r2SCAN gives the (001) surface of Sc13Ru7IrPt6Si (space group P1) a surface energy γ of 2.0 J m-2.
r2SCAN predicts that the (110) surface of MnCo5Pt4 (space group Cmcm) has a surface energy γ of 2.0 J m-2.
r²SCAN+rVV10 predicts that the (100) surface of BaLaBiBeS5 (space group P2_12_12_1) has a surface energy γ of 0.6 J m-2.
r²SCAN+rVV10 predicts that the (11-26) surface of AuHg2 (space group P6_3/mmc) (remark: perhaps lowered by a distortion) has a surface energy γ of 0.5 J m-2.
r2SCAN gives the (213) surface of Zn14AuInS16 (space group I-42m) a surface energy γ of 0.7 J m-2.
r2SCAN gives the (011) surface of orthorhombic-I hafnium oxide (space group Pbca) a surface energy γ of 1.7 J m-2.
r²SCAN+rVV10 predicts that the (001) surface of anti-K2NiF4-type Ca4Sb2O has a surface energy γ of 0.6 J m-2.
PBEsol gives the (01-13) surface of Y2Pt4GaPb (space group P-3m1) a surface energy γ of 1.2 J m-2.
r2SCAN gives the (411) surface of La2Ti3O9 (space group I23) a surface energy γ of 0.9 J m-2.
r2SCAN gives the (111) surface of Ta4Co6Rh5Ir (space group I-4m2) a surface energy γ of 2.5 J m-2.
r2SCAN gives the (130) surface of Li2CuGaAl2Ge6N12 (space group Pc) (remark: may be polar) a surface energy γ of 1.9 J m-2.
r2SCAN gives the (103) surface of La2O2Te (space group I4/mmm) a surface energy γ of 0.7 J m-2.
r²SCAN+rVV10 predicts that the (001) surface of ZnPtSe2 (space group P4_2/mmc) (remark: may be polar) has a surface energy γ of 1.7 J m-2.
r2SCAN gives the (0001) surface of Ca2AlNbO6 (space group R3) a surface energy γ of 1.0 J m-2.
r2SCAN gives the (10-11) surface of BaTa2MoO6 (space group P-62m) a surface energy γ of 1.6 J m-2.
r2SCAN gives the (132) surface of Co2NiPt3 (space group Cmmm) a surface energy γ of 1.8 J m-2.